Compound  Symmetry  Case  Functional  Remark  Result
orthorhombic HfO₂ (hafnium(IV) oxide)  Pca2₁  Hf-site Ta neighboring Hf-site Si, charge -2, spin 1/2, about C1 symmetry, nucleus: Si with 3 O at 1.75 to 1.83 Å, part of the defect, 3.6 Å from the atom with the most spin  HSE06  the electron may be partly the host's own; the isotropic part lacks core polarization  principal ²⁹Si hyperfine value (smallest in size) 3.49 MHz; principal ²⁹Si hyperfine value (middle in size) 4.11 MHz; principal ²⁹Si hyperfine value (largest in size) 4.62 MHz
α-aluminum(III) oxide  -  Al-site Y neighboring Al-site C, charge 0, spin 1/2, about C1 symmetry, nucleus: O with 4 Al at 1.84 to 1.97 Å, 2.54 Å from the atom with the most spin  HSE06  -  principal ¹⁷O hyperfine value (smallest in size) -3.37 MHz; principal ¹⁷O hyperfine value (middle in size) -3.59 MHz; principal ¹⁷O hyperfine value (largest in size) -12.0 MHz; core-polarization part of the isotropic ¹⁷O hyperfine coupling 1.80 MHz
bare Cu(111)  -  Sn atom (bonded to 4 F) of intact adsorbed SnF4, coverage 1.14 per nm²  RPBE ΔSCF on r²SCAN+rVV10 geometries  not checked against measurements; partly dissociated, with a bond stretched by over 18%  core-level Sn 3d5/2 binding-energy shift (relative to Sn bonded to 4 F in gaseous SnF4, after adding the adsorbate-free surface's work function) -4.61 eV
amorphous In-Ga-Zn oxide (In:Ga:Zn = 3:1:1)  -  O atom (bonded to 3 In and 1 Zn at 2.07 to 2.32 Å), defect-free, quenched sample 7  HSE06 on r²SCAN geometries  such values missed their lab check; a learned potential made the glass  quadrupole coupling C_Q of ¹⁷O 2.45 MHz
ZnSe (F-43m) with Al replacing 3.12% of the Zn atoms (6.9×10²⁰ cm⁻³)  -  neutral dopants in a periodic supercell, undoped r2SCAN lattice parameters, without SOC  HSE06 on r²SCAN geometries  not checked against measurements  shift of the valence band edge on doping (aligned at the host's cores) -0.068 eV; spectral weight kept by the valence band edge 98 %; share of the valence band edge on Al 0.1 %; shift of the conduction band edge on doping (aligned at the host's cores) -0.131 eV; spectral weight kept by the conduction band edge 99 %; share of the conduction band edge on Al 2.1 %
Mg-doped m-HfO₂ (P21/c), 6.25 cat% Mg, with 3.12% compensating O vacancies  -  in-plane lattice fixed to the polar phase's (001) plane at -2% biaxial strain, most stable orientation of this phase, one Hf₃₀Mg₂O₆₂ special quasirandom structure  LDA  not checked against measurements  shortest edge of the pseudocubic cell 4.882 Å; middle edge of the pseudocubic cell 5.052 Å; longest edge of the pseudocubic cell 5.303 Å
aqueous-phase reaction of HF plus H₃O⁺ with the hafnium silicate model cluster Hf(OSiH₃)₂(OH)–OSiH₃ that breaks the Hf–O bond  -  3 additional explicit water molecules, 1 M preassociated etchant, incoming ligand binds to the metal first  ωB97M-V/SMD//B3LYP-D4  this method missed its lab check; the change with temperature is unreliable; the metal has fewer neighbors than in many solids, so may react far more easily than its film; the metal may hold too few waters; ωB97M-V's barriers on metals are below measured ones; forms with a further bridge, which can be much lower, were left out  Gibbs energy barrier at 80 °C (largest rise from the reactants or any minimum reached first, even off the path) 30.2 kJ/mol; log10 of the Eyring rate per bond in s⁻¹ (80 °C, 1 mol/L of preassociated etchant) 8.4
α-cristobalite SiO2(101) with 4.9 single silanols per nm²  -  band of the rock of CH3 bonded to Al (mixed with the motion of the slab's own bonds; antisymmetric Al-O stretch of O bonded to two Al and C; the lower in wavenumber of 2 such; 6 modes per cell) at the reacting site after the step O-SiMe3* + [AlMe2(OiPr)]2 → O-Al2Me3(OiPr)2* + SiMe4 (earlier: SiMe3(NMe2) binds at O-H and loses NMe2 as HNMe2), 1.6 nm² cell  rev-vdW-DF2  such values missed their lab check in r2SCAN+rVV10; the product may have lower forms; less sure, as it couples to atoms that were held  harmonic wavenumber (intensity-weighted mean) 629 cm-1